DFT results

[optPBE-vdW] TiAl5TaFe2 [Cm] (remark: doubtful: it includes the strain energy of another functional's geometry): E_form = -0.21 eV atom⁻¹
[AM05] RuCoCu2Al6 [P3m1]: calculated electronic band gap = 0.00 eV
[PBEsol] InBAsSb [P4/mmm]: E_form = 0.76 eV atom⁻¹
[r2SCAN] cubic copper nitride, -0.8% equibiaxial strain in (110): density ρ = 6.303 g cm⁻³, average nearest-neighbor distance ⟨dNN⟩ = 1.886 Å, minimum first-shell coordination distance d_min of Cu = 1.878 Å, maximum first-shell bond length around copper = 1.894 Å, (110) out-of-plane strain = 0.898 % [experimental value: unstrained Cu3N (Pm-3m): density = 5.84 g/cm³ (298 K)]
[HSEsol] C8H2I4O4 [C2/m]: calculated minimum direct band gap = 3.332 eV
[LDA+U] Fe2Cr3O12 [P21/c] (remark: not the ground state; doubtful: the cell isn't fully relaxed): mean atomic volume = 13.2 Å3/atom
[DD-RSH-CAM] RbMgCuTe2 [I-4m2]: calculated electronic band gap = 3.12 eV
[vdW-DF] V5Se2 [I4/mmm]: DOS near EF (about ±0.2 eV) = 0.969 states/eV per atom
[PBEsol] AlW4 [I4/m]: compression modulus = 268 GPa
[PBEsol] V2Fe3Sn3 [Pmmm], lattice fixed to that of Mn2Fe3Sn3: net magnetization = 0.74 μ_B/atom
[HSE06] Ba4SbI5 [Immm]: calculated minimum direct band gap = 2.032 eV
[WC] Rb2TaNbO6 [Imm2], applied [010]–[100] shear of +2.25%: calculated minimum direct band gap = 2.356 eV
[PBEsol] BaCaAg2Te2F2 [P4mm]: calculated minimum direct band gap = 1.302 eV
[HSE06] La2Li3AlGe4 [P-4m2], lattice fixed to that of La2Li3AlSn4: calculated electronic band gap = 0.00 eV
[LDA] C4H12Br4FeAs [F-43m], at a pressure of 1 GPa: highest spin magnetic moment among all atomic sites = 3.534 μB, hole effective mass mh* harmonically averaged over directions = 1.058 m_0
[MGGAC] praseodymium oxysulfide [P-3m1], +0.5% equibiaxial strain in (11-20): highest spin magnetic moment among all atomic sites = 1.859 μB
[PBEsol] InSH [P-6m2], on the lattice of ScSH: compression modulus = 186 GPa
[LDA] beta-cristobalite silica [I-42d]: hole effective mass mh* harmonically averaged over directions = 2.639 m_0
[r2SCAN] V6MoFe [P4/mmm], +2.4% equibiaxial strain in (001): mean atomic volume = 13.4 Å3/atom
[r2SCAN] Pb5SnS5Se [Pm], +1% [100] uniaxial strain: mean atomic volume = 27.0 Å3/atom
[HSE06] Be2Zn3S5 [R3m], at a pressure of 2.5 GPa: calculated minimum direct band gap = 4.170 eV, hole effective mass mh* harmonically averaged over directions = 0.499 m_0
[PBEsol] Nb3P4 [Immm]: lowest optical phonon frequency at Γ (imaginary shown as negative) = -204.2 cm^-1
[PBEsol] Ca2CrVO6 [C2/m], lattice fixed to that of Ca2CrTaO6: highest spin magnetic moment among all atomic sites = 2.312 μB
[vdW-DF-cx] Al [Fm-3m]: DOS near EF (about ±0.2 eV) = 0.413 states/eV per atom, Fermi velocity averaged over the Fermi surface = 14.33 10⁵ m/s, Hill shear modulus = 31.60 GPa, Hill Young's modulus EH = 84.13 GPa, c11 = 119.8 GPa, c12 = 64.68 GPa [experimental value: shear modulus = 25 GPa (fcc, 298 K), Young's modulus = 70.6 GPa (99.5% purity), C11 = 108 GPa (fcc), C12 = 61 GPa (fcc, single crystal)]
[PBEsol] ZnMgAsO4F [C2/c]: mean atomic volume = 11.3 Å3/atom
[HSE06] K2PbBr6 [I4/m]: calculated electronic band gap = 1.80 eV
[PET-OMat-S (machine-learned potential)] Ge3SiC2 [Cm]: E_form = 0.43 eV atom⁻¹
[SevenNet-l3i5 (machine-learned potential)] LiCu2F6 [P321]: mean atomic volume = 10.8 Å3/atom
[MS-PBEl] Ti6HfAl [P-6m2]: calculated electronic band gap = 0.00 eV
[PET-OMAD-S (machine-learned potential)] BaSr3O8 [Fmmm], -3% uniaxial strain along [001], other dimensions held: energy relative to the unstrained structure = 9.723 meV/atom, tension-positive uniaxial stress = -7.015 GPa
[HSE06+D3(BJ)] MoNbS4 [Pmma] (remark: doubtful: it includes the strain energy of another functional's geometry): E_form = -1.14 eV atom⁻¹
[r2SCAN+SOC] RuCo3 [P-6m2]: DOS near EF (about ±0.2 eV) = 0.949 states/eV per atom, highest spin magnetic moment among all atomic sites = 1.850 μB, magnitude of the largest atomic orbital magnetic moment = 0.092 μB